Computed values

SG4 run on (11-20)-oriented trigonal K2AlF6 surface in #164, 11.2 Å film (remark: doubtful: it includes the strain energy of another functional's geometry) finished: surface energy γ = 0.28 J m-2
DFT-r2SCAN run on (110)-oriented orthorhombic GaInAs2 surface in #26, 10.7 Å film finished: surface energy γ = 0.52 J m-2
GAM run on NiSe in P63/m, (0001) surface, 5.6 Å film (remark: doubtful: it includes the strain energy of another functional's geometry) finished: surface energy γ = 0.32 J m-2
WC run on (100)-oriented monoclinic InGaTe3 surface in #5, 6.4 Å film (remark: doubtful: it includes the strain energy of another functional's geometry) finished: surface energy γ = 0.22 J m-2
DFT-r2SCAN run on (100)-oriented orthorhombic GaAlBAs3 surface in #44, 5.6 Å film finished: surface energy γ = 0.86 J m-2
vdW-DF3-opt2 run on (010)-oriented orthorhombic HfNiGe surface in #62, 9.6 Å film (remark: doubtful: it includes the strain energy of another functional's geometry) finished: surface energy γ = 2.43 J m-2
r2SCAN+rVV10 run on (11-20)-oriented rhombohedral Ir3Pt surface in #166, 8.2 Å film (remark: doubtful: it includes the strain energy of another functional's geometry) finished: surface energy γ = 3.26 J m-2
r2SCAN+SOC run on (110)-oriented tetragonal Hf5Ru4In surface in #123, 6.7 Å film (remark: doubtful: it includes the strain energy of another functional's geometry) finished: surface energy γ = 2.18 J m-2